Simulation summary

With hybrid DFT (HSE06), we obtain for BaMg2Si2O7 (C2/c) a min. optical phonon freq. at Γ (imag. as negative) of 56.00 1/cm.

With GFN1-xTB (tight binding), we obtain for GaAl5P5As (P3m1, No. 156) a second-order elastic constant C44 of 31.92 GPa, a ν (Hill average) of 0.272, a Vickers hardness H_V from an empirical formula of 5.460 GPa, a polycrystalline longitudinal elastic wave velocity v_l of 6.446 km s⁻¹, an aggregate shear-wave velocity V_S of 3.608 km s⁻¹ and a θ_D from the mean sound velocity of 429.0 K.